First-principles data

Formula	Symmetry	Functional	Result
Ir₂ZrMgSb₂(001) slab	P4̄m2	DFT (PBE)	adsorption energy of C by PBE 2.87 eV
AuPd₂Zr(112) slab	I4/mmm	DFT (PBE)	adsorption energy of C by PBE 3.52 eV; adsorption energy of O by PBE -0.55 eV; adsorption energy of C less that of O by PBE 4.07 eV